Calculated properties

Within r²SCAN+rVV10, the band of the Si-O stretch of OH bonded to Si (mixed with the bend of OH bonded to Si; motion of the slab's own bonds; the higher in wavenumber of 2 such; 2 modes per cell) at the reacting site before the step O-H* + (O)2MoCl3* → (O)3MoCl2* + HCl (earlier: MoCl5 binds at O-H and loses Cl as HCl, then the grafted group loses Cl as HCl to another O-H) on amorphous SiO2 surface model (OH coverage = 4.1 nm⁻²) (slab model with a cell area of 1.5 nm²) (remark: one small patch, and a learned potential made the glass; noisy force constants) is found to have a Cartesian force constant between the bond's two atoms (along the bond) of 26.1 eV/Å² and a share of the named motion in the band of 63 %.
A Cr interstitial defect (Cr_i) in rhodium silicide (Pnma, no. 62) was studied in RPBE on r²SCAN geometries (remark: not checked against measurements), where its solution energy (against bulk Cr) equals 3.05 eV.
interstitial O near the Si4O5N2/Si(001) interface (0.6 Å into the Si from interface 1, bonded to 2 Si at charge 0, Fermi level at the VBM of Si, against O2 molecules) was studied in DFT-r2SCAN (remark: one site in one model; not checked against measurements), where its formation energy (charge 0) equals -4.74 eV.
An O atom (bonded to 2 Si at 1.64 Å with an angle of 138°; 2.5 Å from the defect's centre; 0.1 Å into the Si0.75Ge0.25 from the Si0.75Ge0.25/SiO2 interface at the channel's lower face) at interstitial H (charge 0; spin moment 1 μB; 1.4 Å into the amorphous SiO2 from the Si0.75Ge0.25/SiO2 interface at the channel's lower face) in a stack of HfO2/SiO2 on Si0.75Ge0.25(001) pseudomorphically strained to Si was studied in PBEsol ΔSCF on HSE06 geometries (remark: atoms' shifts narrowly missed their lab check; one small model of the interface; the alloy is an ordered stand-in), where its initial-state part of the O 1s shift (relative to the same atom without the defect) equals 0.05 eV and its final-state (screening) part of the O 1s shift (relative to the same atom without the defect) equals -0.07 eV.